{"formula": "NbHf4C2N3", "sg": "Cm", "xc": "DFT (PBEsol)", "elastic Debye temperature [K]": 560.3}
{"formula": "TaMoN", "sg": "P4/nmm", "case": "Li substituting for Mo, 6.25% Li", "xc": "r2SCAN meta-GGA", "lattice constant a [Å]": 3.073, "lattice constant c [Å]": 7.801, "mean distance from the doped site to its nearest neighbour [Å]": 2.086, "change in volume per atom [%]": -0.451}